First-principles data

Within PBE0, a neutral P vacancy (site 1 of 3) in Ga4P3Sb [P3m1] (32-atom cell) (remark: doubtful) is found to have a total spin moment per cell of 0.500 μ_B and a largest local magnetic moment (spin contribution) of 0.131 μ_B.
Within revTPSS, VB3 [C2/m] is found to have a DOS near EF (about ±0.4 eV) of 0.185 states/eV per atom.
Within HSE12s, Ca at the Y position (next to 2 Al and 6 Zn) in Y-Zn-Al compound Y4Zn3Al [No. 47] (1 in 16) is found to have a DOS near EF (about ±0.4 eV) of 0.596 states/eV per atom.
ZrTi2Pd5 [Imm2] was studied in hybrid DFT (HSE06) (remark: doubtful: it includes the strain energy of another functional's geometry), where its formation energy from the elements equals -0.79 eV/atom.
the Ni-Pd-Cu-Ag compound Ni7PdCu2Ag2 [No. 1] was studied in DFT (PBEsol), where its DOS near EF (about ±0.4 eV) equals 1.425 states/eV per atom, its spin polarization P close to the Fermi level equals -48.49 %, its largest local magnetic moment (spin contribution) equals 0.513 μ_B and its ΔE_mix vs. C2/m Pd4CuAg and C2/m Ni4CuAg equals 10.04 meV/atom.
The (110) surface of Fe-Co-Pt compound FeCoPt [No. 107] (9.5 Å film) was studied in DFT (LDA), where its work function Φ equals 5.31 eV.
Within hybrid DFT (HSE06), the (100) surface of Fe-Pd-Au compound Fe2Pd8Au [No. 12] (13.2 Å film) is found to have a DOS near EF (about ±0.2 eV) of 0.322 states/eV per atom and a largest local magnetic moment (spin contribution) of 3.842 μ_B.
Cl at the N position (site 1 of 2) in titanium gold nitride Ti4AuN3 [No. 194] (4.17% Cl) was studied in r2SCAN+SOC, where its DOS near EF (about ±0.4 eV) equals 0.449 states/eV per atom.
Within DFT (PBEsol), Ru2CuAl3 [Cmmm] is found to have a bulk elastic modulus of 188 GPa.
Within hybrid DFT (HSE06), the (11-20) surface of Mn3N [P-6m2] (6.4 Å film) (remark: doubtful: the result may owe much to the strain of another method's geometry) is found to have a largest local magnetic moment (spin contribution) of 4.241 μ_B.
Within MACE-MPA-0 (machine-learned potential), La2BiSbO4Te2 [No. 38] is found to have a modulus of rigidity (Hill average) of 15.56 GPa, a Hill-averaged Young's modulus of 43.21 GPa, a max. Γ phonon freq. (computed cell) of 472.8 cm^-1, a ΔE_mix vs. I4mm LaBiO2Te and I4mm LaSbO2Te of -9.063 meV/atom, an isotropic Poisson ratio (VRH) of 0.388 and a longitudinal sound velocity vl (polycrystalline) of 3.409 km s⁻¹.
Within DFT (PBEsol), the (100) surface of uranium ruthenium silicide URu2Si2 [No. 139] (8.2 Å film) (remark: not the ground state) is found to have a DOS near EF (about ±0.2 eV) of 1.668 states/eV per atom, a spin polarization P close to the Fermi level of 57.19 % and a largest local magnetic moment (spin contribution) of 1.787 μ_B.